DFT results

methylated amorphous SiO2 (a model of SiOCH), with 2.8 Si-CH3 and 1.4 OH per nm², reaction HCOOH → CH2O2(CH3)* (in which the surface's Si-C bond parts, with what it took from the surface in brackets), 1.45 nm² cell by r2SCAN+rVV10 (remark: one patch of a glass that a learned potential made; the slab may have a lower form) → transition-state Bader charge of the reacting Si atom 3.28 e, transition-state Bader charge of the reacting O atom -1.39 e